DFT results

Formula & Space group & Theory & Remark & Formation enthalpy [eV per atom] & expt. \\
\hline
Ba2Cd2Au4LiZn & C222 & r²SCAN+SOC & - & -0.57 & - \\
ScAsO4 & P21/c & r2SCAN & - & -2.40 & - \\
AlSiTe & #166 & rev-vdW-DF2 & - & -0.25 & - \\
SrYPt2Zn2 & P-3m1 & BEEF-vdW & - & -0.84 & - \\
GeSi$_{5}$ & #156 & PBEsol & - & 0.01 & - \\
ScNaO$_{2}$ & #166 & r2SCAN & - & -2.87 & - \\
LuGa$_{4}$AlP$_{6}$ & #156 & r2SCAN & - & -0.63 & - \\
In2AlP2N & Cm & HSE06 & doubtful: it includes the strain energy of another functional's geometry & -0.36 & - \\
Zr$_{4}$Ru & #87 & HSE06 & - & -0.31 & - \\
ZrTiV$_{10}$ & #12 & r²SCAN+SOC & - & 0.11 & - \\
MgLa$_{4}$Zn & #123 & PET-MAD-S 1.6 (machine-learned potential) & - & -0.14 & - \\
MgIn2SnN4 & I-42m & HSE06 & - & -0.12 & - \\
dizirconium silicide (Zr$_{2}$Si) & #140 & HSE06 & - & -0.87 & formation enthalpy -49.8 kcal/mol (298 K) \\
Hf$_{3}$SeS$_{5}$ & #146 & rVV10 & - & -1.63 & - \\
TiCu2Pt & P4mm & RPA@r²SCAN & - & -0.32 & - \\
In$_{4}$SiGe$_{3}$P$_{4}$ & #8 & HSE06 & - & -0.17 & - \\